* Mn13Fe3 [Amm2], -1.2% biaxial strain in the (100) plane: r2SCAN meta-GGA (remark: doubtful: it relaxed to a cell whose proportions differ from the given one's by over 8%) D(E) averaged from about 0.4 eV below to about 0.4 eV above E<sub>F</sub> 0.735 states/eV per atom, spin polarization near the Fermi level -52.44 %, maximum local spin moment 3.764 Bohr magnetons, E<sub>strained</sub> − E<sub>unstrained</sub> 23.11 meV per atom, average in-plane normal stress (+ tensile, − compressive) -6.061 GPa
* C<sub>8</sub>Cr<sub>3</sub>Hf<sub>2</sub>Ta<sub>3</sub> [P2/m, #10], ε_[001] = +4.5%, uniaxial: DFT (PBEsol) (remark: doubtful) D(E) averaged from about 0.4 eV below to about 0.4 eV above E<sub>F</sub> 0.516 states/eV per atom, spin polarization near the Fermi level 33.47 %, E<sub>strained</sub> − E<sub>unstrained</sub> 27.48 meV per atom
* Ge3Si2C [P3m1], at 4 GPa: DFT (PBEsol) D(E) averaged from about 0.4 eV below to about 0.4 eV above E<sub>F</sub> 0.160 states/eV per atom
* Co<sub>2</sub>PdPt [P4/mmm, #123], NSP calculation: DFT (PBEsol) D(E) averaged from about 0.4 eV below to about 0.4 eV above E<sub>F</sub> 2.197 states/eV per atom